Computed values

DFT-r2SCAN predicts that Y₄Mg₆Si₃Ge (P1) has an average distance between each Ge atom and its closest neighbour of 2.472 Å. DFT-r2SCAN gives Mg6Si3Ge (Amm2) an average distance between each Ge atom and its closest neighbour of 2.395 Å.